[LAK] Sr2MnNbO6 in Fm-3m (remark: doubtful: it includes the strain energy of another functional's geometry): heat of formation = -3.0 eV/atom
[LDA] Hf2V3Rh in R-3m (remark: doubtful: it includes the strain energy of another functional's geometry): heat of formation = -0.3 eV/atom
[MS-PBEl] TiSn2NbSe3S5 in Pm (remark: doubtful: it includes the strain energy of another functional's geometry): heat of formation = -0.6 eV/atom
[LDA] Li2InBS4 in Ama2 (remark: doubtful: it includes the strain energy of another functional's geometry): heat of formation = -0.9 eV/atom
[PBEsol] Sr3CoPtO6 in R-3c: heat of formation = -1.9 eV/atom
[r2SCAN] PbHfSe3 in Amm2: heat of formation = -1.0 eV/atom
[WC] MnCr3Pt12 in Im-3m (remark: doubtful: it includes the strain energy of another functional's geometry): heat of formation = -0.3 eV/atom
[r2SCAN+rVV10] GeSSe in Ima2: heat of formation = -0.3 eV/atom
[r2SCAN+D3(BJ)] C6H9N3Se2 in P21: heat of formation = 0.0 eV/atom
[SevenNet-l3i5 (machine-learned potential)] Au3Cu2 in R-3m: heat of formation = 0.0 eV/atom
[RPA@r2SCAN] NaZnCoH6 in P312 (remark: doubtful: it includes the strain energy of another functional's geometry): heat of formation = -0.1 eV/atom
[PBEsol] MoRuSi in P-6m2: heat of formation = -0.4 eV/atom
[MACE-MPA-0 (machine-learned potential)] VTi2Si2C5 in P3m1: heat of formation = -0.1 eV/atom
[MS2] NaLi3H4Se4 in P2 (remark: doubtful: it includes the strain energy of another functional's geometry): heat of formation = -0.7 eV/atom
[r2SCAN+D3(BJ)] C16H8O3 in P212121: heat of formation = -0.1 eV/atom
[WC] LiCa2RuO6 in I4/m: heat of formation = -2.0 eV/atom
[r2SCAN] Sr2Al3GaSe8 in Pm: heat of formation = -1.4 eV/atom
[MS-PBEl] La3Cd2Sn2 in Immm (remark: doubtful: it includes the strain energy of another functional's geometry): heat of formation = -0.6 eV/atom
[PET-OMat-S (machine-learned potential)] Pt4GeTe5 in R-3m: heat of formation = -0.2 eV/atom
[optB88-vdW] CdSnBi2 in Pmmn (remark: doubtful: it includes the strain energy of another functional's geometry): heat of formation = 0.1 eV/atom
[HSE06] Ba3BiAs4 in Immm: heat of formation = -0.9 eV/atom
[PBEsol] Ir2Rh4Al3Ge3 in Pmmm: heat of formation = -0.6 eV/atom
[HSE06] Ni9ZnP2 in P4/mmm: heat of formation = -0.2 eV/atom
[PBEsol] Ti2C in P-3m1: heat of formation = -0.7 eV/atom